DFT results

When alpha-trilithium antimonide is calculated with PBE, the formation energy is -0.64 eV/atom.
When Cd2Ge2SSeTe2 [Pmm2] is calculated with PBEsol (remark: doubtful: it includes the strain energy of another functional's geometry), the formation energy is -0.26 eV/atom.